Compound & Space group & Functional & Shear modulus of elasticity [GPa] & E-modulus [GPa] & Poisson ratio (ν) & Crystallographic density D$_{x}$ [g cm⁻³] & Bulk modulus [GPa] & Elastic anisotropy (universal index) \\
\hline
Ta$_{5}$Ru & P4/mmm & r²SCAN & 85.3 & 227 & 0.33 & 16.2 & 225 & 0.09 \\